Simulation summary

| Compound | Symmetry | Case | Method | Remark | Result |
|---|---|---|---|---|---|
| berndtite (SnS2) | P-3m1, #164 | neutral antisite sulfur on the tin sublattice (SSn), 27-atom cell, Sn-rich | LDA | doubtful: it includes the strain energy of another functional's geometry | defect formation enthalpy ΔHf 3.09 eV |
| BaTiRhP2 | I-4m2 | (100) surface, 7.9 Å film | BEEF-vdW | - | density of electronic states g(E) within roughly 0.2 eV on either side of the Fermi level 0.718 states/eV per atom |
| Hf2Zr2N3 | Cm | O substituting for N (site 3 of 6), 1 in 18 | HSE06 | doubtful: this method may have relaxed the cell to another structure than the given one | density of electronic states g(E) within roughly 0.4 eV on either side of the Fermi level 0.341 states/eV per atom |
| Al2SnO5 | Cmcm | V substituting for Sn, 1 in 6 | HSE06 | - | calculated energy gap between occupied and unoccupied states 3.141 eV; total spin magnetic moment of the cell 1 Bohr magnetons; maximum local spin moment 0.836 Bohr magnetons |